Computed values

Hg₂InSe (C2/m) was studied in GGA-PBEsol, where its frequency of the lowest Γ-point optical mode (negative values denote imaginary frequencies) equals 15.76 cm^-1.
La₂Pt₂SbP (P3m1) was studied in r²SCAN, where its density of states within about 0.4 eV of the Fermi energy equals 0.367 states/eV per atom.
a (101̄0)-oriented Sc₂Co₃Si surface (P6₃/mmc) (t_film = 12.9 Å) was studied in LDA (remark: doubtful: it includes the strain energy of another functional's geometry), where its specific surface energy equals 2.5 J/m2.
Within HSE06, the (100) surface of MnPd4Cu4 (I4/mmm) (7.9 Å film) is found to have a calculated energy gap of 0.0 eV.
YZn₂Ga₂ (I4/mmm) was studied in MS-B86bl (remark: doubtful: differences from other cells or methods may come from unequal k-meshes, smearings or other settings), where its density of states within about 0.4 eV of the Fermi energy equals 0.250 states/eV per atom.
Within HSE06, CsCl-type IrAl is found to have a density of states within about 0.4 eV of the Fermi energy of 0.188 states/eV per atom.
Within HISS, a (010)-oriented LiSnBr₃ surface (P2₁/m) (t_film = 6.5 Å) is found to have a calculated smallest direct gap of 3.226 eV.
The point defect Lu(La) in LaTa₂N₄ (Cmcm) (1 of 6 replaced) was studied in HSE06, where its density of states within about 0.4 eV of the Fermi energy equals 0.133 states/eV per atom.
Within HSE06, the (11-20) surface of ZrAgAl (P63/mmc) (4.5 Å film) (remark: doubtful: it includes the strain energy of another functional's geometry) is found to have a specific surface energy of 1.4 J/m2.
MgTiTa (P4/nmm) was studied in HSE06, where its compression modulus equals 84 GPa.
A (100) film of Ti2NbC (about 10 Å thick (on the ordered crystal's own axes)) was studied in r²SCAN, where its work function equals 4.0 eV.
a (010)-oriented ordered PbS₀.₂Te₀.₈ surface (C2/m) (t_film = 6.7 Å) was studied in HSEsol+SOC, where its conduction band minimum below the vacuum level equals 4.5 eV.
TiPt₂S₅Se (P3m1) was studied in rVV10, where its density of states within about 0.4 eV of the Fermi energy equals 0.210 states/eV per atom, its G_VRH equals 29.29 GPa, its E_Hill equals 72.77 GPa, its C11 equals 157.8 GPa, its C12 equals 47.25 GPa and its C13 equals 24.78 GPa.
The neutral point defect Pᵢ in FrKAu₄P₂ (I4̄m2) (32-atom cell, chemical potentials of the pure elements) was studied in PET-MAD-S 1.6 (machine-learned potential) (remark: doubtful: it relaxed to a cell whose proportions differ from the given one's by over 8%), where its E_form equals 1.6 eV.
Within r²SCAN, the neutral point defect V(Br) (3-fold site) in Rb₂PoBr₆ (I4/m) (supercell size: 36 atoms) is found to have a cell spin magnetic moment of 1 Bohr magnetons and a maximum spin magnetic moment on a single atom of 0.375 Bohr magnetons.
Within SevenNet-l3i5 (machine-learned potential), the neutral point defect V(Br) (site 1 of 2) in Na₂AgSbBr₆ (R3) (40-atom cell, chemical potentials of the pure elements) is found to have an E_form of 1.5 eV.